Computed values

| Formula | Space group | Case | Theory | Remark | Emission FWHM at 0 K for hole capture in charge state 0 [eV] |
|---|---|---|---|---|---|
| monoclinic hafnium oxide | #14 | defect pair of hydrogen at an interstitial site and hydrogen at an interstitial site, M_tot = 1 μ_B at q = +1, M_tot = 0 μ_B at q = 0, metastable state at q = 0 | DD-r²SCAN | one charge is never the lowest (negative U); a lower electronic state was found; the host also self-traps holes; such values missed their lab check | 0.49 |